compound, system, method, remark, closest F(ads)–Si(surf) contact [angstrom], closest F(ads)–Rh(surf) contact [angstrom], longest intra-adsorbate Rh-F bond length [angstrom]
RhF6 adsorbed on Si-terminated MnP-type RhSi(011) (axes b < a < c) precovered with 3.8 N(CH3)2 per nm², 1.58 nm² of surface per periodic cell, rev-vdW-DF2, "the layer rearranges into a higher form than its reference, and a lower one may exist", 1.69, 2.26, 2.21